DFT results

r2SCAN+rVV10 predicts that Cl-adsorbed InP(110) (θ = 1.4 Cl/nm², initially adsorbate-free surface) (1.47 nm^2 surface supercell) (remark: from a provisional projection) has an average Cl–P ICOHP of added Cl bonded to 1 P of -6.17 eV and an avg. Cl-P bond order from ICOBI, added Cl on 1 P of 0.89.